First-principles data

Within rev-vdW-DF2//r²SCAN+rVV10, the reaction O-H* + Hf(NEtMe)4 → O-Hf(NEtMe)3* + HNEtMe (first ligand exchange) on hydroxylated (0001) surface of hexagonal La$_{2}$O$_{3}$ with 10.0 OH groups per nm² (1.20 nm² slab cell) (remark: not checked against measurements) is found to have an E$_{ads}$ of the unreacted molecule (negative = bound) of -1.51 eV, a reaction energy from separated reactants to separated products of -2.05 eV, a reaction energy for the lowest-energy site found, between separated reactants and separated products of -2.24 eV, a product-complex energy relative to the separated reactants (products adsorbed, not yet desorbed) of -2.39 eV and a desorption energy of the gaseous product of 0.34 eV.

Within RPBE//r²SCAN+rVV10, the etch step (*Ge)(*GeH)(*Si)SiH + HF(g) → (*GeH)(*Si)SiHF + *GeH (HF breaking the Si-Ge back bond) on (100) surface of Si$_{0.5}$Ge$_{0.5}$ in the 2×1 reconstruction with one H at each end of every dimer (Si site with initial bond lengths Si–H 1.49 Å, Si–Si 2.36 Å, Si–Ge 2.40 and 2.45 Å, cleavage of the 2.40 Å bond, 1.22 nm² surface cell) (remark: not checked against measurements; one random arrangement of the alloy) is found to have an adsorption energy ΔE$_{ads}$ of the unreacted species (more negative = more strongly bound) of 0.01 eV and an E$_{rxn}$ (product minus isolated reactants) of 0.06 eV.

Within HSE06-D3(BJ)//r²SCAN+rVV10 with a CCSD(T) cluster correction, the reaction SiH2Cl2(g) → SiH2Cl* + Cl* (dissociative adsorption) at the two atoms of one dimer (bare Si and bare Si) on H-terminated Si(001)-(2×1) except at the reaction site (2.36 nm² slab cell) (remark: not checked against measurements) is found to have an E$_{ads}$ of the unreacted molecule (negative = bound) of -0.40 eV and an energy change on going from the separated reactants to the product of -2.43 eV.

The reaction O-Hf(C5H5)(NMe2)2* + HCOOH → O-Hf(C5H5)(NMe2)(O2CH)* + HNMe2 (co-reactant's ligand exchange; following O-H* + HfCp(NMe2)3 → O-Hf(C5H5)(NMe2)2* + HNMe2; the grafted Hf is bonded to one O of the surface) on α-cristobalite SiO2(101) with 4.9 single silanols per nm² (1.63 nm² cell) was studied in ωB97M-V//r²SCAN+rVV10 (remark: not checked against measurements), where its E$_{ads}$ of the unreacted molecule (negative = bound) equals -0.42 eV, its reaction energy from separated reactants to separated products equals -0.80 eV, its reaction energy for the lowest-energy site found, between separated reactants and separated products equals -1.01 eV, its product-complex energy relative to the separated reactants (products adsorbed, not yet desorbed) equals -1.46 eV and its desorption energy of the gaseous product equals 0.66 eV.